Computed values

With GGA-PBEsol, we obtain for the band of the bend of OH bonded to two Al and Ru (mixed with the bend of OH bonded to two Al; the 3rd highest in wavenumber of 3 such; 2 modes per cell) at the reacting site after the step O-H* + RuCp2 → O-Ru(C5H5)* + CpH on α-Al2O3(0001) (hydroxylated, bridging OH: 15.3 nm⁻²) (in-plane cell area of 1.4 nm²) (remark: not checked against measurements; the product may have lower forms) an infrared intensity (per cell, field normal to the surface) of 40 km/mol.
With r2SCAN+rVV10, we obtain for the band of the bend of NH bonded to two Si (mixed with the bend of CH bonded to two C and Ru; 2 modes per cell) at the reacting site after the step N-H* + Ru(EtCp)(dmpd) → N-Ru(EtCp)* + Hdmpd (dmpd = 2,4-dimethylpentadienyl) on β-Si3N4(0001) with NH2 and NH coverages of 6.0 and 6.0 nm⁻² (in-plane cell area of 1.5 nm²) (remark: not checked against measurements; the product may have lower forms) an infrared intensity (per cell, field normal to the surface) of 5.6 km/mol.